First-principles data

[rev-vdW-DF2] Pb2SSe in P4/mmm: density = 7.807 g/cm³, mean distance to the nearest neighbour = 3.033 Å, lattice constant a = 4.292 Å, lattice constant c = 6.066 Å, shortest distance from Pb to another atom = 3.033 Å
[PBEsol] NaAlGa in P4/nmm: density = 3.095 g/cm³, mean distance to the nearest neighbour = 2.818 Å, lattice constant a = 4.053 Å